Computed values

Formula  Symmetry  Case  Functional  Remark  Result
α-cristobalite SiO2(101) with 4.9 single silanols per nm², then modified (added HF: 0.6 per nm²)  -  recoil ejection of SiF from the surface, kick along the outward normal to the group SiF as a whole, which has 3 Si-O bonds to the surface and whose Si lies 3.13 Å below the highest atom, 1.63 nm² cell at 0 K, one trajectory after a recoil of 27.94 eV  r²SCAN molecular dynamics  -  backward pull on the SiF unit 52.11 fs into the trajectory 2.77 eV/Å; backward pull on the SiF unit 64.11 fs into the trajectory 2.02 eV/Å; backward pull on the SiF unit 79.04 fs into the trajectory 1.14 eV/Å; backward pull on the SiF unit 93.93 fs into the trajectory 0.86 eV/Å; backward pull on the SiF unit 111.93 fs into the trajectory 0.28 eV/Å
SiO₂ on Si₀.₇₅Ge₀.₂₅(001) coherently strained to Si  -  Si dangling bond (backed by two Si and one Ge, a model of the Pb1 centre) with added Br near the interface, 1.0 Å into the Si0.75Ge0.25 from interface 1  HISS  one site in one model; the site was built around H, so may be tight; a lower structure may be missing; its depth differs with its charge; not checked against measurements  defect passivation energy with a reservoir of Br₂ molecules and a mid-gap Fermi level in Si₀.₇₅Ge₀.₂₅ (negative for an exothermic reaction) -1.17 eV; reaction energy of passivation by HBr with 1/2 H₂ released (negative if exothermic), EF at mid-gap of Si₀.₇₅Ge₀.₂₅ -0.60 eV
c-indium(III) oxide  -  Ca_In, C2-symmetric In site, charge +1, no free-carrier scattering, 1e20 defects/cm³  HSE06 (partly with r²SCAN force constants) + T-matrix and Boltzmann transport  the same calculation in r2SCAN missed its lab check on dopants that give free carriers  phonon thermal conductivity at 300 K with the defect's mass mismatch but unchanged force constants 12.4 W m-1 K-1
monoclinic hafnia  P2₁/c  Zr_Hf  DD-RSH-CAM  a further charge may be stable  highest stable charge state 0.00 e